Simulation summary

crystal & space group & functional & remark & B/G & speed of sound (longitudinal) [km/s] & shear sound velocity [km/s] & average sound velocity [km/s] & Debye temperature θ$_D$ [K] & minimum lattice thermal conductivity [W/m·K] \\
\hline
Ge2 Ni7 Zn6 & Fd-3m & r2SCAN meta-GGA & metallic, and in good metals electrons carry most of the heat & 2.74 & 5.24 & 2.60 & 2.92 & 377 & 1.1 \\
Mg4Sn3 & Immm & r2SCAN meta-GGA & metallic, and in good metals electrons carry most of the heat & 4.23 & 3.75 & 1.59 & 1.80 & 187 & 0.47 \\
F1 O1 Rh1 & Pmmn & r2SCAN+rVV10 & - & 1.59 & 4.99 & 2.92 & 3.24 & 429 & 1.2 \\
Ca3 Co1 O6 Zn1 & C2/c & r2SCAN+U & - & 1.99 & 7.15 & 3.93 & 4.38 & 580 & 1.7 \\
Ga1 Ni1 Ru1 V1 & I-4m2 & r2SCAN meta-GGA & metallic, and in good metals electrons carry most of the heat & 2.85 & 6.04 & 2.95 & 3.32 & 424 & 1.2 \\
Ir3 Pt1 V2 & Cmmm & r2SCAN meta-GGA & metallic, and in good metals electrons carry most of the heat & 1.81 & 5.53 & 3.12 & 3.47 & 429 & 1.1 \\
Mn1 Sb2 Y6 & P-62m & r2SCAN+rVV10 & metallic, and in good metals electrons carry most of the heat & 1.55 & 4.50 & 2.65 & 2.94 & 288 & 0.59 \\
B2 Fe1 Ir5 Mg2 & P4/mbm & r2SCAN meta-GGA & metallic, and in good metals electrons carry most of the heat & 1.97 & 5.33 & 2.93 & 3.27 & 416 & 1.1 \\